| Formula | Space group | System | Theory | Remark | Volume [Å³ per atom] |
|---|---|---|---|---|---|
| Mg3Pb5S8 | R3m | - | PBEsol | - | 28.9 |
| Hf2FeIr3 | Cmmm | -0.75% axial strain in the [001] direction | PBEsol | - | 15.4 |
| MgPbP2 | I-42d | +2.4% uniaxial strain along [001] | HSE06 | - | 26.4 |
| NbMoPt6 | P4/mmm | -1% biaxial strain in the (001) plane | PET-OMat-S (machine-learned potential) | - | 15.7 |
| PbSnCdSe3 | P21/m | - | SevenNet-0 (machine-learned potential) | - | 31.2 |
| CoPd4Ni2Cu | P4mm | +2% (001) biaxial strain | HSE06 | doubtful: it relaxed to a cell whose proportions differ from the given one's by over 8% | 13.7 |
| ScInGaAlAs4 | Pm | at 2 GPa | PET-OMAD-S (machine-learned potential) | - | 24.6 |
| TiNiAgAl | F-43m | - | HSE12 | - | 14.3 |
| Mo2Re2FeCoGa2 | P-4m2 | - | PET-OMat-S (machine-learned potential) | - | 14.0 |
| In2Al2As3Sb | R3m | - | PET-OMat-S (machine-learned potential) | - | 28.0 |
| CBrAs | R3m | -1.5% (0001) biaxial strain | PET-OMat-S+D3(BJ) (machine-learned potential) | - | 27.6 |
| CeCoSb2 | P4/nmm | +1.6% (110) biaxial strain | PET-OMat-S (machine-learned potential) | - | 23.4 |